Formula & Space group & System & Method & Result \\
\hline
(11-20)-oriented PdNiCuIn$_2$ surface & P3m1, No. 156 & thickness t = 8.6 Å & r2SCAN meta-GGA & surface energy 1.09 J/m² \\
Cs$_2$SrF$_4$ & I4/mmm, No. 139 & cesium-site potassium, 1-in-10 replacement & GGA-PBEsol & calculated widest gap near the Fermi level 5.730 eV; calculated gap between filled and empty levels 5.730 eV \\